[r²SCAN+D3(BJ)] beta-indium monoselenide, substitutional iridium on the selenium site, 1 out of 16 (remark: doubtful): substitution energy = 4.20 eV
[HSE06] Ta3Nb2Mo2P7 (P3m1, no. 156), substitutional hafnium on the niobium site (site 2 of 2), 1 out of 6: substitution energy = -0.08 eV